Calculations on the tetragonal Ta₄N₅(001)/cubic Xe(100) interface with r2SCAN+rVV10 (remark: this method failed a lab check: work of separation) yield a work of separation of 0.276 J/m².